DFT results

SiF2 adsorbed on bare Co(0001), coverage 1.19 per nm², intact by vdW-DF2 (remark: the same calculation in r2SCAN+rVV10 missed its lab check) -> adsorbate binding energy Eb (more negative = stronger binding) -1.54 eV
HfCp2Me2 adsorbed on Si(100)-(2×1), with one H on each dimer atom, coverage 0.85 per nm², intact by r²SCAN+rVV10 (remark: not checked against measurements) -> adsorbate binding energy Eb (more negative = stronger binding) -0.52 eV
adsorbed MoOCl4 on Mo(110) with preadsorbed Si at 10.7 atoms/nm², 1.12 nm² cell by RPBE//rev-vdW-DF2 (remark: the same calculation in rev-vdW-DF2 missed its lab check on clean surfaces; the surface itself rearranges; an adsorbed state may be short-lived; it may split as it lands; a ligand has nearly left the adsorbed molecule) -> adsorption energy ΔE_ads (exothermic negative) -1.32 eV, change in E_ads with respect to the pristine surface (positive = less strongly bound) 2.57 eV
Ni(EtCp)2 adsorbed on Si-terminated NiSi2(111) by r²SCAN+rVV10//rev-vdW-DF2 (remark: the same calculation in rev-vdW-DF2 missed its lab check) -> adsorption energy ΔE_ads (exothermic negative) -1.45 eV, formation energy relative to Ni(s), CH4(g) and H2(g) 15.17 eV
NH3 adsorbed on the (0001) face of ruthenium with an existing adlayer of 1.3 EtCp/nm², 1.59 nm² cell by optB88-vdW//rev-vdW-DF2 (remark: the same calculation in rev-vdW-DF2 missed its lab check on clean surfaces) -> adsorption energy ΔE_ads (exothermic negative) -0.98 eV
TiCl4 on the unhydroxylated, clean rutile TiO2(110) slab, coverage 0.87 per nm², intact by rev-vdW-DF2//r²SCAN+rVV10 (remark: not checked against measurements; depends on the slab's thickness; at best metastable, as a reacted form is lower in r2SCAN+rVV10) -> adsorbate binding energy Eb (more negative = stronger binding) -0.61 eV
TiCpCl3 adsorbed on Al-terminated γ-TiAl(110) by r²SCAN+rVV10//rev-vdW-DF2 (remark: the same calculation in rev-vdW-DF2 missed its lab check; the energy of spin polarization is rev-vdW-DF2's; the slab's lower magnetic state isn't used) -> adsorption energy ΔE_ads (exothermic negative) -0.90 eV, formation energy w.r.t. Ti(s) + CH4(g) + HCl(g) + H2(g) 0.66 eV
O2 adsorbed on bare α-quartz SiO2(0001) with siloxane-bridge termination, coverage 0.70 per nm², intact by HSE06-D3//r²SCAN+rVV10 (remark: not checked against measurements) -> adsorbate binding energy Eb (more negative = stronger binding) -0.10 eV
N2 adsorbed on hydroxylated α-Al2O3(0001) with 15.3 × 10¹⁴ bridging OH per cm², coverage 0.73 per nm², intact by rev-vdW-DF2//r²SCAN+rVV10 (remark: not checked against measurements) -> adsorbate binding energy Eb (more negative = stronger binding) -0.13 eV
SiMe4 adsorbed on bare Ge(100), with buckled dimers (p(2×2)), coverage 0.78 per nm², intact by r²SCAN+rVV10 (remark: this method missed its lab check) -> adsorbate binding energy Eb (more negative = stronger binding) -0.47 eV
GaEt3 adsorbed on chlorinated monoclinic HfO2(-111), with 2.3 terminal Cl and 6.9 bridging Cl per nm², coverage 0.76 per nm², intact by RPBE-D3//r²SCAN+rVV10 (remark: not checked against measurements) -> adsorbate binding energy Eb (more negative = stronger binding) -0.65 eV
EtOH adsorbed on fluorinated wurtzite ZnO(10-10), with 11.9 F per nm², coverage 0.75 per nm², intact by rev-vdW-DF2//r²SCAN+rVV10 (remark: not checked against measurements; the surface is metastable, as it has a lower form) -> adsorbate binding energy Eb (more negative = stronger binding) -0.93 eV
atomic N/AlN(10-10), clean surface, coverage 1.08 per nm² by r²SCAN+rVV10 (remark: not checked against measurements) -> adsorbate binding energy Eb (more negative = stronger binding) -2.55 eV, adsorption energy using one-half the total energy of free N2 as the zero 2.24 eV
ZrCp(NMe2)3 adsorbed on 4H-SiC(0001), with one H on each top Si atom, coverage 1.02 per nm², intact by HSE06-D3//r²SCAN+rVV10 (remark: not checked against measurements) -> adsorbate binding energy Eb (more negative = stronger binding) -0.81 eV
adsorbed SF4 on bare Cu(111), coverage 1.14 per nm², intact by r²SCAN+rVV10 (remark: this method missed its lab check) -> adsorbate binding energy Eb (more negative = stronger binding) -0.45 eV
TiCl4(ads) on bare monoclinic-phase ZrO2(-111), coverage 0.75 per nm², intact by r²SCAN+rVV10 (remark: not checked against measurements) -> adsorbate binding energy Eb (more negative = stronger binding) -3.05 eV